Compound	Case	Method	Remark	Core-level Zn 2p3/2 binding energy (from the vacuum level of the adsorbate-free surface, calibrated to one measured line) [eV]
adsorbate-free wurtzite-type ZnO(101̄0)	surface Zn atom (bonded to 3 O, and to C of the adsorbate; 0.3 Å above the adsorbate-free surface's top heavy atom) beside the adsorbed product of the step GaMe3 → GaMe2* + Me*, adsorbed at a surface density of 0.75 × 10¹⁴ per cm²	HSE06 ΔSCF on r²SCAN+rVV10 geometries	its lab check passed, but had no case like this; its calibration, in a metal, may not carry over; the product may have lower forms	1025.83